Relaxed structures from a DFT study of interstitial Ag in Al7BN8 (Cm)

They can include metastable forms and reference structures, such as a clean host or a free molecule. Learned potentials proposed many of the starting structures, and made any amorphous part.

A periodic cell (AgAl42B6N48, charge +1), relaxed in r2SCAN with forces of up to 0.23 eV/Å left:
97
Lattice="9.7657 0 0.0055 4.8829 -9.1373 0.0027 -0.0177 0 -10.5579" pbc="T T T"
N 12.854 -6.151 -10.54
Al 4.959 -6.088 -10.517
Al 9.843 -3.094 -10.514
N 7.972 -3.031 -10.544
Al 0.027 -0.022 -10.414
N 2.906 -0.022 -10.448
Al 4.771 -0.022 -10.421
N 8.002 -0.022 -10.079
Al 2.479 -4.633 -9.666
N 5.482 -4.542 -9.651
Al 7.361 -4.55 -9.664
N 5.49 -7.592 -9.621
Al 7.327 -7.61 -9.614
N 10.316 -7.621 -9.615
N 10.365 -4.64 -9.647
Al 2.445 -1.573 -9.617
N 5.434 -1.559 -9.618
N 10.374 -1.589 -9.619
Al 12.222 -7.574 -9.508
Al 7.339 -1.608 -9.512
Al 4.933 -7.597 -7.854
Al 4.948 -4.585 -7.874
Al 9.831 -4.596 -7.871
Al 9.816 -1.585 -7.851
N 7.905 -7.754 -7.79
Al 9.811 -7.64 -7.83
N 3.035 -4.713 -7.829
N 7.919 -4.471 -7.827
Al 4.929 -1.541 -7.833
N 3.024 -1.43 -7.793
N 12.787 -7.443 -7.712
N 7.904 -1.741 -7.717
N 0.811 -0.021 -7.063
N 5.542 -6.085 -7.006
Al 7.378 -6.091 -6.998
N 10.587 -6.109 -7.013
B 12.223 -6.105 -6.985
Al 2.495 -3.092 -7.001
N 5.705 -3.072 -7.015
B 7.34 -3.08 -6.988
N 10.425 -3.095 -7.003
B 2.448 -0.023 -7.044
N 5.546 -0.021 -7.003
Al 7.385 -0.024 -7.013
N 12.743 -6.083 -5.394
N 7.86 -3.101 -5.398
N 3.017 -0.022 -5.443
Al 4.873 -6.092 -5.306
N 8.052 -6.092 -5.281
Al 9.92 -6.096 -5.271
N 3.169 -3.089 -5.283
Al 5.038 -3.086 -5.273
Al 9.756 -3.09 -5.303
Al 0.126 -0.022 -5.315
Al 4.909 -0.022 -5.287
N 8.016 -0.023 -5.287
N 5.546 -7.605 -4.47
Al 7.386 -7.602 -4.498
Al 2.503 -1.579 -4.501
N 10.428 -1.576 -4.469
Al 12.282 -7.65 -4.438
Al 7.387 -4.633 -4.366
Al 2.505 -4.549 -4.368
Al 7.399 -1.534 -4.439
N 10.386 -7.654 -4.344
N 5.507 -4.624 -4.346
N 10.391 -4.558 -4.344
N 5.503 -1.526 -4.346
N 13.103 -7.738 -2.705
Al 5.362 -7.493 -2.656
Al 10.25 -1.689 -2.654
Al 4.753 -1.615 -2.652
N 8.222 -1.447 -2.705
Al 9.638 -7.565 -2.65
N 7.688 -7.446 -2.587
Al 9.845 -4.649 -2.578
Al 4.965 -4.532 -2.58
N 2.801 -1.733 -2.59
N 7.935 -4.688 -2.515
N 3.055 -4.494 -2.516
B 8.697 -0.023 -2.329
N 10.449 -6.194 -1.754
N 5.566 -2.985 -1.758
N 0.353 -0.022 -1.768
N 4.804 -0.021 -1.764
Al 12.321 -6.183 -1.733
N 5.722 -5.988 -1.682
B 7.312 -5.993 -1.682
B 2.428 -3.194 -1.683
N 10.606 -3.194 -1.679
Al 7.438 -2.999 -1.738
Al 2.837 -0.022 -1.709
Ag 6.858 -0.022 -1.31
N 3.005 -3.089 -0.15
N 7.888 -6.094 -0.147
Al 9.784 -6.132 -0.012
Al 4.9 -3.049 -0.015

A periodic cell (AgAl105B15N120, charge +1), relaxed in r2SCAN with forces of up to 0.13 eV/Å left:
241
Lattice="9.7746 -9.1373 5.2844 -9.7746 -9.1373 -5.2844 4.8652 -9.1373 -10.5552" pbc="T T T"
Al 0.052 -22.859 -13.155
Al 0.045 -19.791 -13.152
N -1.871 -19.664 -13.069
N -1.865 -16.875 -13.064
Al 0.056 -16.76 -13.142
Al -4.832 -16.729 -13.126
Al 0.047 -13.689 -13.148
N 0.799 -21.326 -12.308
B -2.449 -18.263 -12.281
N 0.647 -18.284 -12.3
N -4.241 -15.224 -12.25
Al -2.398 -15.225 -12.252
N 0.806 -15.223 -12.313
N -1.924 -12.116 -10.794
N 2.954 -21.325 -10.685
N -1.9 -18.263 -10.656
N 3.004 -15.216 -10.721
Al -0.004 -18.29 -10.592
N 3.119 -18.298 -10.559
Al 0.135 -15.212 -10.561
Al -0.022 -12.177 -10.58
N 3.116 -24.367 -10.536
Al 0.109 -21.327 -10.547
Al 4.857 -21.321 -10.544
Al -4.907 -15.219 -10.532
N -1.754 -15.2 -10.502
N 3.108 -12.156 -10.537
Al 4.85 -9.135 -10.528
Al -2.422 -13.611 -9.768
Al 2.478 -19.769 -9.654
N 0.67 -16.781 -9.726
Al 2.551 -16.767 -9.727
N -4.314 -13.689 -9.653
N 0.673 -13.682 -9.69
Al 2.529 -13.676 -9.684
N 5.476 -25.909 -9.619
Al 2.475 -22.88 -9.647
N 5.476 -22.817 -9.628
N 0.595 -19.774 -9.637
N 5.473 -19.824 -9.637
N -4.244 -16.718 -9.597
Al -2.36 -16.715 -9.633
N 5.414 -16.741 -9.623
N 5.418 -13.705 -9.615
N 0.568 -10.681 -9.635
Al 2.457 -10.687 -9.635
N 5.475 -10.623 -9.614
N -1.663 -13.232 -8.138
Al 0.359 -16.919 -7.963
Al 0.053 -19.857 -7.863
Al 4.948 -19.779 -7.866
Al 9.812 -19.8 -7.861
Al 4.894 -16.747 -7.852
Al 9.809 -16.736 -7.855
Al -5.038 -13.565 -7.921
Al 0.112 -13.566 -7.95
Al -4.851 -10.626 -7.867
Al 0.034 -10.615 -7.858
N 3.027 -22.972 -7.802
Al 4.947 -22.854 -7.848
N 7.906 -22.72 -7.804
N 7.896 -19.891 -7.827
N 3.033 -19.673 -7.8
N 2.939 -16.835 -7.819
N 7.892 -16.615 -7.785
N 7.902 -13.819 -7.787
Al 4.906 -13.686 -7.841
N 2.967 -13.59 -7.789
N 3.026 -10.776 -7.793
N -6.764 -10.745 -7.811
Al 4.944 -10.659 -7.844
N -1.88 -10.385 -7.795
N 3.024 -7.479 -7.796
N -1.553 -16.825 -7.723
Ag -2.859 -14.782 -7.304
N -4.89 -15.203 -7.052
N 0.646 -21.343 -6.996
Al 2.486 -21.332 -6.994
N 5.681 -21.303 -7.03
B 7.329 -21.274 -7.021
N 10.413 -21.311 -7.008
N 0.867 -18.369 -6.971
B 2.454 -18.379 -6.955
N 5.507 -18.254 -7.003
Al 7.354 -18.26 -6.986
N 10.564 -18.269 -7.012
N 0.366 -15.269 -6.965
Al 2.46 -15.214 -6.979
N 5.658 -15.22 -7.012
B 7.318 -15.222 -6.993
N 10.411 -15.228 -6.997
B -7.397 -12.172 -7.041
N 5.52 -12.18 -6.989
Al 7.365 -12.176 -6.974
N -4.27 -12.146 -7.012
N 0.85 -12.139 -6.999
B 2.443 -12.132 -6.979
Al -2.42 -12.005 -7.022
N -4.088 -9.109 -7.018
B -2.444 -9.093 -7.025
N 0.646 -9.119 -6.995
Al 2.485 -9.125 -6.981
N 5.7 -9.127 -6.999
B -1.139 -15.763 -6.722
N 2.991 -18.299 -5.403
N 12.722 -18.274 -5.379
N 7.835 -15.217 -5.405
N -6.816 -12.186 -5.384
N 2.988 -12.158 -5.395
N -1.927 -9.136 -5.395
N 2.963 -6.092 -5.38
N 3.105 -21.312 -5.271
Al 4.977 -21.293 -5.281
Al 4.884 -18.276 -5.278
Al 9.868 -18.264 -5.256
N 7.99 -18.249 -5.262
N -1.64 -15.393 -5.306
Al 4.976 -15.218 -5.259
Al 9.741 -15.225 -5.282
Al -4.915 -12.195 -5.29
N -1.757 -12.202 -5.295
Al 0.125 -12.16 -5.264
Al 4.879 -12.16 -5.27
Al -4.763 -9.137 -5.258
Al -0.035 -9.131 -5.285
N 3.138 -9.126 -5.261
Al 0.091 -6.093 -5.27
Al 0.128 -18.309 -5.226
N 3.054 -15.226 -5.247
N 8.004 -12.18 -5.25
N -6.641 -9.137 -5.243
Al 5.017 -9.121 -5.244
Al 0.221 -15.222 -5.05
Al 2.477 -19.84 -4.356
N 5.489 -19.766 -4.357
Al 7.372 -19.745 -4.373
N 5.455 -16.761 -4.356
Al 7.351 -16.764 -4.366
N 10.362 -16.718 -4.358
Al 12.243 -16.714 -4.356
N -4.247 -13.72 -4.396
Al -2.366 -13.692 -4.388
N 5.462 -13.676 -4.355
Al 7.355 -13.67 -4.364
N 10.366 -13.733 -4.359
N -4.282 -10.702 -4.372
Al -2.404 -10.703 -4.377
Al 7.377 -10.691 -4.358
Al -7.285 -10.628 -4.362
N 0.601 -10.622 -4.362
Al 2.487 -10.61 -4.364
Al 2.434 -7.656 -4.387
Al -7.28 -7.645 -4.359
N -4.281 -7.587 -4.362
Al -2.398 -7.581 -4.37
N 0.572 -7.637 -4.378
N 0.562 -4.547 -4.378
Al 2.424 -4.521 -4.4
N 0.599 -19.847 -4.342
Al -2.401 -16.853 -4.311
N 0.687 -16.798 -4.301
Al 2.551 -16.765 -4.328
N 0.669 -13.657 -4.309
Al 2.544 -13.686 -4.331
N 5.501 -10.671 -4.348
Al 9.823 -16.75 -2.58
Al 4.951 -16.722 -2.561
Al 4.953 -13.706 -2.563
Al 9.827 -13.706 -2.582
Al 0.058 -10.677 -2.584
Al 4.946 -10.648 -2.574
N 2.92 -7.835 -2.551
Al 4.791 -7.685 -2.602
Al 0.087 -7.588 -2.582
Al 0.088 -4.582 -2.579
N 2.883 -4.323 -2.56
N -1.844 -16.894 -2.5
Al 0.075 -16.779 -2.536
N 7.907 -16.831 -2.529
N 3.044 -16.618 -2.492
N 3.045 -13.828 -2.498
Al 0.074 -13.679 -2.542
N -1.84 -13.601 -2.548
N 7.907 -13.575 -2.522
N -1.857 -10.805 -2.537
N 7.921 -10.819 -2.511
N 3.031 -10.552 -2.529
N -1.841 -7.483 -2.532
N -1.841 -4.694 -2.529
B 2.402 -9.128 -1.76
N 0.65 -18.28 -1.683
Al 2.49 -18.265 -1.679
Al -2.387 -15.235 -1.704
N 0.817 -15.227 -1.731
B 2.46 -15.229 -1.702
N 5.534 -15.213 -1.707
Al 7.369 -15.212 -1.7
N 10.582 -15.228 -1.735
B 12.21 -15.231 -1.716
B -2.44 -12.173 -1.733
N 0.655 -12.172 -1.699
Al 2.496 -12.178 -1.693
N 5.7 -12.175 -1.731
B 7.329 -12.198 -1.717
N 0.783 -9.153 -1.741
Al 7.388 -9.228 -1.66
Al -2.378 -9.14 -1.731
N 5.551 -9.115 -1.719
B -2.413 -6.081 -1.747
N 0.718 -6.084 -1.735
Al 2.614 -6.081 -1.701
Al -2.388 -3.049 -1.708
N 0.772 -3.019 -1.722
N 2.975 -15.228 -0.113
N 7.85 -12.187 -0.118
N 2.961 -9.12 -0.117
Al 0.128 -15.228 0.034
Al 4.877 -15.224 0.009
N 7.999 -15.228 0.019
N 3.132 -12.179 0.029
Al 5.007 -12.179 0.027
Al 9.742 -12.19 0.001
Al 0.12 -9.153 0.01
Al 4.859 -9.122 0
Al 0.042 -6.08 -0.03
Al 0.109 -3.017 0.03
N 8.026 -9.172 0.056
N 2.982 -6.086 0.121
Al 4.825 -6.095 0.066
Al 2.493 -13.671 0.915
N 5.497 -13.725 0.92
Al 7.377 -13.743 0.917
Al 2.488 -10.68 0.897
Al 7.365 -10.656 0.936
N 5.49 -10.62 0.916
Al 2.424 -7.599 0.945
N 5.502 -7.614 0.909
Al 2.425 -4.571 0.949
Al 9.823 -10.639 2.719
N 7.912 -10.531 2.771
B 7.333 -9.148 3.58

A periodic cell (AgAl105B15N120, charge +1), relaxed in r2SCAN with forces of up to 0.11 eV/Å left:
241
Lattice="9.7746 -9.1373 5.2844 -9.7746 -9.1373 -5.2844 4.8652 -9.1373 -10.5552" pbc="T T T"
Al 0.052 -22.842 -13.15
Al 0.009 -19.792 -13.096
Al 0.009 -16.758 -13.096
Al -4.878 -16.74 -13.12
Al 0.052 -13.709 -13.15
N -1.903 -19.674 -13.042
N -1.903 -16.876 -13.042
N 0.786 -21.325 -12.272
B -2.473 -18.275 -12.26
N 0.623 -18.275 -12.258
N -4.264 -15.231 -12.271
N 0.786 -15.225 -12.272
Al -2.419 -15.224 -12.247
N -1.941 -18.275 -10.664
N -1.895 -12.191 -10.711
N 3.125 -24.334 -10.557
N 2.957 -21.332 -10.633
N 2.957 -15.218 -10.633
Al 0.007 -12.194 -10.601
N 3.125 -12.215 -10.557
Al 0.104 -21.322 -10.523
Al 4.857 -21.318 -10.539
Al -0.034 -18.275 -10.54
N 3.111 -18.275 -10.512
Al -4.89 -15.211 -10.548
N -1.776 -15.225 -10.522
Al 0.103 -15.228 -10.523
Al 4.857 -15.232 -10.539
N 0.707 -10.694 -9.736
Al 2.576 -10.679 -9.729
N 5.404 -25.888 -9.611
Al 2.479 -22.878 -9.632
N 5.485 -22.808 -9.622
N 0.59 -19.773 -9.626
Al 2.475 -19.766 -9.628
N 5.482 -19.819 -9.628
N 0.59 -16.777 -9.626
Al 2.475 -16.783 -9.628
N -4.307 -16.725 -9.636
Al -2.419 -16.718 -9.639
N 5.482 -16.731 -9.628
N -4.27 -13.716 -9.634
Al -2.393 -13.725 -9.647
N 0.594 -13.671 -9.627
Al 2.479 -13.671 -9.632
N 5.485 -13.742 -9.622
N 5.404 -10.662 -9.612
Al 0.377 -10.84 -7.964
N -1.541 -10.556 -7.994
Al 4.956 -22.846 -7.851
Al 0.055 -19.8 -7.851
Al 0.055 -16.75 -7.851
Al 0.053 -13.762 -7.856
Al -4.807 -13.683 -7.856
Al 4.956 -13.704 -7.851
Al -4.986 -10.728 -7.899
N 3.037 -22.963 -7.782
N 7.905 -22.727 -7.8
N 7.917 -19.927 -7.814
Al 4.951 -19.78 -7.85
N 3.032 -19.665 -7.786
N 3.033 -16.885 -7.786
Al 4.951 -16.77 -7.85
N -1.863 -16.619 -7.799
N 7.917 -16.622 -7.814
N -1.848 -13.802 -7.799
N 7.905 -13.823 -7.8
N 3.037 -13.587 -7.781
N -6.856 -10.888 -7.838
N 2.941 -10.756 -7.815
Al 4.896 -10.672 -7.836
N 2.941 -7.515 -7.814
B -1.083 -9.138 -7.605
N 10.596 -18.275 -7.055
N 0.652 -21.302 -6.988
Al 2.493 -21.305 -6.977
N 5.704 -21.316 -7.009
B 7.336 -21.327 -7.016
N 10.425 -21.329 -7.026
N 0.813 -18.275 -7.01
B 2.447 -18.275 -6.991
N 5.543 -18.275 -6.973
Al 7.386 -18.275 -7.015
N -4.067 -15.218 -7.02
B -2.449 -15.226 -6.988
N 0.652 -15.248 -6.988
Al 2.493 -15.246 -6.977
N 5.704 -15.234 -7.009
B 7.336 -15.223 -7.016
N 10.425 -15.221 -7.025
N 0.859 -12.278 -6.966
B -7.369 -12.183 -7.03
Al -2.352 -12.152 -6.988
N 5.511 -12.181 -6.988
Al 7.356 -12.189 -6.963
N -4.202 -12.137 -7.011
N -4.911 -9.137 -7.012
N 0.395 -9.137 -7.045
Al 2.475 -9.137 -6.984
N 5.649 -9.137 -7.004
B 2.459 -12.296 -6.94
Ag -2.878 -9.137 -6.549
N 12.799 -18.275 -5.454
N 2.97 -18.275 -5.373
N -1.919 -15.213 -5.411
N 7.879 -15.221 -5.427
N -6.816 -12.175 -5.402
N 2.993 -12.21 -5.396
N 2.993 -6.065 -5.396
N 3.134 -21.316 -5.257
Al 5.01 -21.314 -5.256
Al 0.096 -18.275 -5.264
Al 4.874 -18.274 -5.255
N 8.055 -18.274 -5.298
Al 9.944 -18.275 -5.306
Al -0.024 -15.226 -5.277
N 3.133 -15.234 -5.257
Al 5.009 -15.235 -5.256
Al 9.781 -15.218 -5.316
Al -4.913 -12.162 -5.287
Al 4.884 -12.201 -5.264
N 3.082 -9.137 -5.27
Al 0.12 -12.189 -5.225
N 7.998 -12.188 -5.238
N -1.759 -12.137 -5.249
Al 4.987 -9.137 -5.249
N -1.759 -6.138 -5.249
Al 0.12 -6.086 -5.225
N -6.839 -9.138 -5.138
Al -5.004 -9.138 -5.143
Al 0.015 -9.137 -5.098
N -1.753 -9.137 -4.754
Al 7.398 -19.776 -4.456
Al 7.398 -16.773 -4.456
N 10.481 -16.718 -4.45
N 0.572 -19.823 -4.375
Al 2.435 -19.843 -4.382
Al -2.39 -16.779 -4.376
N 0.571 -16.727 -4.375
Al 2.435 -16.707 -4.382
Al 12.35 -16.733 -4.445
N -4.279 -13.662 -4.377
Al -2.4 -13.662 -4.375
N 5.504 -13.696 -4.35
Al 7.381 -13.688 -4.363
N 5.467 -10.687 -4.352
Al 7.356 -10.695 -4.354
N 5.522 -19.773 -4.334
N 5.522 -16.776 -4.334
Al 2.491 -13.753 -4.349
N 0.607 -13.739 -4.348
N 10.369 -13.742 -4.342
Al -7.361 -10.664 -4.317
N -4.332 -10.681 -4.322
N 0.668 -10.672 -4.333
Al 2.523 -10.655 -4.348
Al -7.361 -7.612 -4.317
N -4.332 -7.595 -4.322
N 0.668 -7.602 -4.333
Al 2.523 -7.62 -4.348
N 0.607 -4.536 -4.348
Al 2.491 -4.522 -4.349
Al -2.437 -10.732 -4.206
Al -2.437 -7.542 -4.205
N 8.233 -16.857 -2.71
Al 10.149 -16.572 -2.679
Al 0.094 -16.768 -2.579
Al 4.788 -16.685 -2.615
N 2.918 -16.525 -2.554
Al 0.053 -13.69 -2.573
Al 4.968 -13.729 -2.571
Al 9.827 -13.65 -2.572
Al 0.062 -10.686 -2.556
Al 4.953 -10.652 -2.566
Al 0.063 -7.59 -2.556
Al 4.954 -7.622 -2.566
Al 0.053 -4.585 -2.572
N -1.833 -16.88 -2.539
N 3.046 -13.814 -2.518
N -1.855 -13.575 -2.53
N 7.926 -13.61 -2.515
N 7.911 -10.793 -2.515
N 3.044 -10.534 -2.511
N 3.044 -7.741 -2.511
N -1.855 -4.7 -2.53
N 3.046 -4.461 -2.518
N -1.861 -10.849 -2.412
N -1.861 -7.426 -2.412
N 0.719 -18.275 -1.737
Al 2.623 -18.275 -1.689
N 5.572 -15.275 -1.727
Al 7.422 -15.26 -1.704
Al -2.373 -15.225 -1.73
N 0.788 -15.21 -1.732
B 2.405 -15.23 -1.745
N 10.633 -15.134 -1.682
B 12.234 -15.119 -1.657
B -2.429 -12.175 -1.678
N 0.658 -12.191 -1.699
Al 2.499 -12.183 -1.698
N 5.708 -12.194 -1.736
B 7.325 -12.186 -1.704
Al -2.396 -9.138 -1.68
N 0.808 -9.138 -1.735
B 2.453 -9.138 -1.718
N 5.541 -9.137 -1.718
Al 7.375 -9.137 -1.704
B -2.429 -6.1 -1.677
N 0.659 -6.085 -1.699
Al 2.499 -6.092 -1.697
N 0.789 -3.065 -1.732
Al -2.374 -3.049 -1.73
N 2.958 -15.239 -0.118
N 7.856 -12.199 -0.127
N 2.977 -9.138 -0.126
Al 0.06 -18.275 -0.026
Al 4.861 -15.251 -0.003
Al 0.124 -15.2 0.018
N 3.139 -12.185 0.024
Al 5.013 -12.193 0.022
Al 9.75 -12.186 0.008
Al 0.122 -9.138 0.03
Al 4.88 -9.138 -0.003
N 8.003 -9.137 0.016
N 3.139 -6.091 0.025
Al 5.013 -6.083 0.022
Al 0.124 -3.076 0.018
N 5.495 -13.751 0.907
Al 2.498 -13.675 0.909
Al 7.375 -13.749 0.91
Al 2.496 -10.694 0.903
N 5.504 -10.639 0.904
Al 7.385 -10.633 0.908
Al 2.496 -7.582 0.904
N 5.504 -7.636 0.904
Al 2.498 -4.601 0.909
Al 4.971 -10.676 2.678
Al 9.868 -10.645 2.706
N 7.942 -10.532 2.745
Al 4.971 -7.599 2.678
B 7.375 -9.137 3.517

A periodic cell (AgAl42B6N48, charge -1), relaxed in r2SCAN with forces of up to 0.25 eV/Å left:
97
Lattice="9.7657 0 0.0055 4.8829 -9.1373 0.0027 -0.0177 0 -10.5579" pbc="T T T"
Al 9.79 -6.103 -10.54
N 12.91 -6.092 -10.543
Al 4.796 -3.068 -10.477
N 8.04 -3.048 -10.546
Al 9.899 -3.024 -10.547
N 3.14 -0.056 -10.531
Al 4.997 -0.04 -10.525
Al 12.252 -7.744 -9.799
Al 2.497 -4.417 -9.824
N 5.586 -7.651 -9.725
Al 7.429 -7.664 -9.675
N 5.628 -4.586 -9.736
Al 7.455 -4.567 -9.679
N 10.376 -7.608 -9.608
N 10.388 -4.587 -9.624
Al 2.552 -1.584 -9.574
N 5.514 -1.55 -9.622
Al 7.386 -1.576 -9.623
N 10.399 -1.509 -9.615
N 3.514 -3.497 -8.532
N 13.062 -8.19 -8.216
Al 5.068 -7.739 -7.954
Ag 12.851 -6 -8.045
Al 5.083 -4.398 -7.988
Al 4.858 -1.583 -7.871
N 7.881 -7.674 -7.801
Al 9.789 -7.662 -7.813
Al 9.836 -4.575 -7.824
N 7.917 -4.487 -7.8
N 7.937 -1.794 -7.764
Al 9.835 -1.53 -7.846
N 2.989 -1.188 -7.701
N 5.424 -6.069 -7.055
Al 2.525 -2.956 -7.07
B 7.323 -9.106 -6.955
Al 7.322 -6.077 -6.977
B 7.364 -3.058 -6.983
N 10.44 -3.059 -6.994
N 5.778 -3.022 -6.968
Al 7.366 -0.152 -7.032
N 0.84 -0.01 -6.97
N 5.524 -0.038 -6.994
N 10.341 -6.135 -6.783
B 11.754 -5.825 -6.426
N 7.844 -9.092 -5.36
N 7.867 -3.075 -5.372
Al 4.948 -9.133 -5.27
Al 4.783 -6.082 -5.293
N 3.105 -3.053 -5.3
Al 9.748 -3.056 -5.28
Al 4.983 -3.049 -5.268
Al 4.85 -0.012 -5.274
N 7.954 -0.006 -5.274
N 7.855 -6.094 -5.205
N 12.584 -6.106 -5.178
Al 9.683 -6.126 -5.077
N 5.407 -7.585 -4.367
N 5.428 -4.594 -4.36
Al 2.465 -1.529 -4.427
N 5.472 -1.514 -4.358
Al 7.347 -1.523 -4.387
N 10.35 -1.542 -4.382
N 10.301 -7.673 -4.292
Al 12.172 -7.711 -4.292
Al 7.286 -7.599 -4.329
Al 7.3 -4.585 -4.339
Al 2.428 -4.479 -4.308
N 10.31 -4.547 -4.319
Al 4.92 -7.644 -2.576
Al 4.927 -4.55 -2.568
N 3.008 -1.629 -2.615
Al 4.923 -1.553 -2.579
Al 9.803 -1.52 -2.606
N 7.891 -1.433 -2.568
N 12.776 -7.78 -2.502
Al 9.796 -7.637 -2.524
N 7.885 -7.499 -2.502
N 7.883 -4.711 -2.51
Al 9.791 -4.575 -2.545
N 3.014 -4.439 -2.542
N 5.697 -6.105 -1.773
B 2.437 -2.998 -1.809
N 10.544 -3.037 -1.772
B 7.338 -6.11 -1.725
N 10.426 -6.099 -1.711
Al 12.267 -6.095 -1.732
Al 7.351 -3.052 -1.685
N 5.513 -3.047 -1.688
B 7.339 -0.067 -1.742
N 0.649 -0.024 -1.74
Al 2.487 -0.037 -1.694
N 5.684 -0.028 -1.729
N 2.934 -2.975 -0.373
N 7.875 -0.094 -0.255
N 7.932 -6.118 -0.148
Al 5.075 -6.108 -0.011
Al 0.017 -0.023 -0.001

A periodic cell (AgAl42B6N48, atomic moments summing to 0.4 μB), relaxed in r2SCAN with forces of up to 0.28 eV/Å left:
97
Lattice="9.7657 0 0.0055 4.8829 -9.1373 0.0027 -0.0177 0 -10.5579" pbc="T T T"
N 12.845 -6.153 -10.531
Al 4.951 -6.078 -10.514
Al 9.834 -3.104 -10.511
N 7.963 -3.029 -10.536
N 2.882 -0.022 -10.516
Al 0.034 -0.022 -10.42
Al 4.748 -0.022 -10.439
N 8.009 -0.022 -10.067
Al 7.324 -7.608 -9.655
Al 2.442 -1.574 -9.658
N 5.485 -7.586 -9.63
N 10.313 -7.628 -9.622
Al 2.475 -4.636 -9.648
N 10.362 -4.644 -9.634
N 5.478 -4.537 -9.637
Al 7.358 -4.546 -9.646
N 5.431 -1.552 -9.625
N 10.369 -1.595 -9.629
Al 12.216 -7.578 -9.506
Al 7.333 -1.604 -9.509
Al 4.93 -7.597 -7.863
Al 4.943 -4.585 -7.861
Al 9.827 -4.596 -7.858
Al 9.812 -1.585 -7.86
N 7.902 -7.745 -7.844
Al 9.805 -7.643 -7.836
N 3.031 -4.709 -7.809
N 7.915 -4.474 -7.808
Al 4.923 -1.538 -7.839
N 3.02 -1.439 -7.847
N 12.782 -7.438 -7.711
N 7.899 -1.746 -7.714
N 0.794 -0.021 -7.089
B 2.456 -0.023 -7.095
N 5.542 -6.091 -7.005
Al 7.381 -6.116 -6.987
N 10.583 -6.111 -7.008
B 12.226 -6.102 -6.975
Al 2.498 -3.068 -6.989
N 5.7 -3.069 -7.011
B 7.344 -3.082 -6.978
N 10.425 -3.089 -7.001
N 5.546 -0.022 -7.002
Al 7.385 -0.024 -7.009
N 3.003 -0.022 -5.599
N 12.753 -6.079 -5.392
N 7.87 -3.104 -5.395
Al 4.889 -6.103 -5.296
N 8.043 -6.131 -5.261
Al 9.911 -6.1 -5.266
N 3.16 -3.05 -5.263
Al 5.028 -3.082 -5.269
Al 9.772 -3.08 -5.292
Al 0.149 -0.022 -5.32
Al 4.877 -0.022 -5.28
N 8.029 -0.023 -5.288
N 5.566 -7.613 -4.459
N 10.448 -1.569 -4.458
Al 7.426 -7.696 -4.439
Al 12.287 -7.65 -4.437
Al 7.392 -4.648 -4.361
Al 2.511 -4.535 -4.363
Al 2.541 -1.484 -4.444
N 5.511 -1.53 -4.351
Al 7.405 -1.534 -4.439
N 10.395 -7.652 -4.349
N 5.509 -4.622 -4.348
N 10.393 -4.56 -4.344
N 13.108 -7.74 -2.704
Al 9.623 -7.571 -2.656
Al 4.737 -1.609 -2.659
N 8.229 -1.445 -2.706
Al 5.384 -7.484 -2.646
Al 9.84 -4.652 -2.577
Al 4.96 -4.53 -2.579
Al 10.273 -1.698 -2.643
N 7.69 -7.321 -2.508
N 7.935 -4.653 -2.515
N 3.056 -4.529 -2.516
N 2.801 -1.86 -2.511
B 8.706 -0.024 -2.339
N 10.444 -6.2 -1.753
N 5.561 -2.98 -1.756
N 0.35 -0.022 -1.769
Al 2.84 -0.022 -1.825
N 4.819 -0.021 -1.763
Al 12.318 -6.194 -1.732
N 5.709 -5.97 -1.669
B 7.32 -5.977 -1.675
B 2.436 -3.208 -1.677
N 10.593 -3.214 -1.666
Al 7.434 -2.988 -1.737
Ag 6.868 -0.022 -1.305
N 7.887 -6.065 -0.124
N 3.004 -3.116 -0.127
Al 9.778 -6.132 -0.011
Al 4.894 -3.049 -0.013
